First-principles data

Within PBE0, monoclinic LuCdF5 in No. 9 is found to have a formation energy of -3.41 eV per atom.

Within r²SCAN+U, monoclinic TlCuO in No. 12 is found to have a formation energy of -0.60 eV per atom.

monoclinic Cd2Se3S in No. 8 was studied in r²SCAN+rVV10, where its formation energy equals -0.40 eV per atom.

CaNd5P2S4 in C2/m was studied in DFT-r2SCAN, where its formation energy equals -2.19 eV per atom.

Within r²SCAN+rVV10, monoclinic CrMoSe4 in No. 6 is found to have a formation energy of -0.62 eV per atom.

Within r²SCAN+rVV10, tetragonal HgZnSiSe4 in No. 82 is found to have a formation energy of -0.53 eV per atom.

trigonal NaSi2 in No. 164 was studied in optB86b-vdW, where its formation energy equals 0.06 eV per atom.

Within r²SCAN+U, orthorhombic NiPd2O3 in No. 66 is found to have a formation energy of -0.80 eV per atom.

Within r²SCAN+U+rVV10, orthorhombic nickel(IV) oxide (NiO2) in No. 62 is found to have a formation energy of -0.64 eV per atom.

Within r²SCAN+rVV10, orthorhombic Ba2InO in No. 63 is found to have a formation energy of -1.62 eV per atom.

Within r²SCANh, tetragonal InAl2As3 in No. 115 is found to have a formation energy of -0.56 eV per atom.

Within r²SCAN+rVV10, CsHgGaSe3 in C2/c is found to have a formation energy of -0.85 eV per atom.